Computed values

When Bi2Te2Se (R-3m) is measured, the band gap is 0.3 eV. We ran DD-r2SCANH on tetradymite-type Bi2Te2Se (space group R-3m, #166) and found that its theoretical energy band gap is 0.70 eV.

When TaLi3SSe3 (space group R3m, #160) is calculated with HSE06 hybrid DFT, the theoretical energy band gap is 3.63 eV.

We ran SevenNet-0 (machine-learned potential) on Co2MnAl intermetallic (space group P4/mmm, #123) and found that its elastic modulus C44 is 106.6 GPa, its Poisson's ratio (Voigt–Reuss–Hill average) is 0.346, its speed of sound (longitudinal, polycrystalline) is 6.317 km s⁻¹, its polycrystalline shear wave velocity is 3.062 km s⁻¹ and its ΘD (elastic) is 447.9 K.

When PdCsO6Cl (space group P312, #149) is calculated with DD-RSH-CAM, the theoretical energy band gap is 4.88 eV.

When Zr4SeS (space group C2/m) is calculated with HSEsol, the D(E) averaged from about 0.4 eV below to about 0.4 eV above EF is 0.380 states/eV per atom and the energy of mixing ΔE_mix (reference states: Zr2S and Zr2Se, both in space group P63/mmc) is 10.62 meV atom⁻¹.

In experiments on GeSe2 (amorphous), the optical gap is 2.25 eV. When GeSe2 (space group P3121) is calculated with DD-RSH-CAM, the theoretical energy band gap is 2.26 eV.

When CoRh3Fe2Ga2 intermetallic (space group Fmmm, #69) is calculated with r2SCAN meta-GGA, the formation energy per atom is -0.43 eV per atom.

When the cesium magnesium thallium fluoride CsMgTlF4 (space group I4mm, #107) is calculated with r2SCAN meta-GGA, the average volume per atom is 17.7 Å^3/atom.

We ran r2SCAN meta-GGA on IrBaAsO6 (space group P312, #149) and found that its formation energy per atom is -1.66 eV per atom.

We ran WC on TaGa2Al intermetallic (space group I4/mmm, #139) and found that its formation energy per atom is -0.22 eV per atom.

When Zn5Hg2S6Se (space group Imm2) is calculated with evGW0@PBEsol, the theoretical energy band gap is 1.23 eV.

We ran r2SCAN meta-GGA on the rubidium thallium selenide RbTlSe (space group R3m, #160) (on the lattice of RbTlS) (remark: without LO-TO splitting) and found that its highest-frequency Γ mode without LO–TO splitting is 150 1/cm.

As measured, ZrO2 (P42/nmc) has a band gap of 5.8 eV (tetragonal). We ran evGW0@PBEsol on ZrO2 (space group P42/nmc) and found that its theoretical energy band gap is 5.95 eV.

When Ru2CoPtNi2Al6 (space group I4mm) is calculated with GGA-PBEsol, the formation energy per atom is -0.72 eV per atom.

We ran GGA-PBEsol on In3Zn3As2PTe3 (space group Cm, #8) and found that its harmonic average of the effective mass of holes over crystal directions is 0.385 m_e, its isotropic shear modulus μ (Hill approximation) is 25.34 GPa, its E_Hill is 65.73 GPa, its max. Γ phonon freq. (computed cell) is 316.2 1/cm, its energy of mixing ΔE_mix (reference states: ZnInAsTe and ZnInPTe, both in space group R3m) is -0.034 meV atom⁻¹ and its Poisson's ratio (Voigt–Reuss–Hill average) is 0.297.

We ran PET-OMAD-S (machine-learned potential) on Ge2Si (space group I-4m2, #119) and found that its average volume per atom is 21.7 Å^3/atom.

We ran r2SCAN meta-GGA on Ba3Lu2O6 (space group I4/mmm) (on the lattice of Ba3In2O6) and found that its average distance from each atom to its closest neighbor is 2.252 Å and its average distance from the Lu site to its 5 nearest neighbors is 2.130 Å.

When the strontium lead sulfide SrPbS2 (space group P4/mmm, #123) is calculated with PET-OMAD-S (machine-learned potential), the average volume per atom is 26.2 Å^3/atom.

When YRa2PO6 (space group Fm-3m, #225) is calculated with GGA-PBEsol, the ΘD (elastic) is 459.6 K.

We ran r2SCAN+SOC on In7P5Sb2 (space group R3m, #160) (remark: doubtful: it includes the strain energy of another functional's geometry) and found that its formation energy per atom is -0.29 eV per atom.

When the strontium lead sulfide SrPb3S4 (space group R-3m, #166) (+1% uniaxial strain along [1-100], other dimensions held) is calculated with r2SCAN meta-GGA (remark: without LO-TO splitting), the highest-frequency Γ mode without LO–TO splitting is 247 1/cm.

When Co3AsTe4 (space group I-42m, #121) is calculated with r2SCAN meta-GGA (remark: doubtful: the run may have ended in a false, metastable or unconverged electronic or spin state), the ρ is 5.727 g/cc, the average distance from each atom to its closest neighbor is 2.590 Å, the lattice parameter a is 6.065 Å, the lattice parameter c is 12.01 Å and the average distance from the Co site to its 4 nearest neighbors is 2.569 Å.

When the cadmium mercury sulfide Cd2HgS3 (space group Imm2, #44) is calculated with PBEsol+D3(BJ), the theoretical Eg^dir is 0.404 eV.

When L10 PtV (+4.5% biaxial strain in the (100) plane) is calculated with HSE06 hybrid DFT (remark: without LO-TO splitting), the highest-frequency Γ mode without LO–TO splitting is 180 1/cm.